Computed values

bare (0001) face of ruthenium, reaction SiMe2(NMe2)2 → SiMe2(NMe2)* + NMe2* (SiMe2(NMe2)2 = bis(dimethylamino)dimethylsilane), 1.01 nm² cell by r2SCAN+rVV10 -> Si-N distance at the transition state (a bond that the reaction breaks) 2.13 Å, lower bound on the transition state's imaginary frequency 232 cm-1
clean (100) surface of TiN, reaction SiMe3(NMe2) → SiMe3* + NMe2* (dissociative adsorption), 1.16 nm² cell by r2SCAN+rVV10 -> Si-N distance at the transition state (a bond that the reaction breaks) 1.97 Å, lower bound on the transition state's imaginary frequency 136 cm-1